Calculated properties

Q: What does SG4 give for ZrTa5B6 (C2/m)?
A: The volume is 12.2 Å³ per atom.

Task: estimate the HSE06 hybrid DFT result for La3MnFeSb3O14 (R-3m).
Answer: magnetic moment 0.41 μB per atom

Task: estimate the DFT (PBEsol) result for LaSc3As4Se4 (Pm) ((010) in-plane biaxial strain of +2.25%, no out-of-plane cell relaxation).
Answer: energy relative to the unstrained cell 11.35 meV/atom and mean in-plane stress, positive in tension 3.796 GPa

Q: What does DFT (PBEsol) give for Ca2WInO6 (Fm-3m) (on the lattice of Ba2WInO6) (remark: doubtful: the average over energy may be far from the value at the Fermi level itself, and can even change the other way)?
A: The density of states within about 0.2 eV of the Fermi level is 0.726 states/eV per atom.

Task: estimate the r2SCAN meta-GGA result for Co3PtCu (R3m) (pressurized to 2.5 GPa).
Answer: lattice constant a 2.587 Å, lattice constant c 31.18 Å, density 12.01 g/cm³ and mean distance to the nearest neighbour 2.489 Å

Q: What does EAM (force field) give for Ta8Mo (I4/mmm)?
A: The elastic constant C44 is 87.31 GPa, the Poisson's ratio (Hill average) is 0.340, the longitudinal speed of sound in a polycrystal is 4.263 km/s, the transverse speed of sound in a polycrystal is 2.101 km/s and the elastic Debye temperature is 269.5 K.

Q: What does SevenNet-0 (machine-learned potential) give for FeRu3Al12 (Amm2) (-2.25% biaxial strain in the (001) plane)?
A: The volume is 16.2 Å³ per atom.

Task: estimate the rev-vdW-DF2 result for NbIrGa5 (P4/mmm) (at 15 GPa).
Answer: density of states within about 0.2 eV of the Fermi level 0.433 states/eV per atom

Q: What does DFT (PBEsol) give for SbFeO3 (R3c) (remark: not the ground state)?
A: The magnetic moment is 0.95 μB per atom.

Q: What does DSH give for AsCl3 (R-3) (pressurized to 8 GPa)?
A: The calculated smallest direct gap is 4.979 eV.

Task: estimate the r2SCAN meta-GGA result for BaGeAs2O8 (C2/m) (+1.6% (001) biaxial strain).
Answer: lattice constant a 8.236 Å, lattice constant b 5.423 Å, lattice constant c 7.743 Å, density 4.700 g/cm³, mean distance to the nearest neighbour 1.799 Å and shortest distance from As to its first shell of neighbours 1.669 Å

Task: estimate the rev-vdW-DF2 result for AgNiRhCl6 (P-31m) (at the lattice parameters of KNiRhCl6).
Answer: magnetic moment 0.22 μB per atom

Task: estimate the DFT (PBEsol) result for Ga7N3As3Sb (Imm2).
Answer: formation energy -0.11 eV per atom

Q: What does HSE06 hybrid DFT give for CuInSn6 (R-3) (under uniaxial strain of -1.2% in the [1-100] direction)?
A: The volume is 26.0 Å³ per atom.

Q: What does DFT (PBEsol) give for Y6FeBi2 (P-62m)?
A: The density is 6.929 g/cm³, the mean distance to the nearest neighbour is 3.052 Å, the lattice constant a is 8.235 Å, the lattice constant c is 4.111 Å and the mean distance from the Bi site to its 9 nearest neighbours is 3.254 Å.

Task: estimate the mBJ result for Pb2LaBiO6 (C2/m) (at the lattice parameters of Ba2LaBiO6).
Answer: calculated band gap 1.92 eV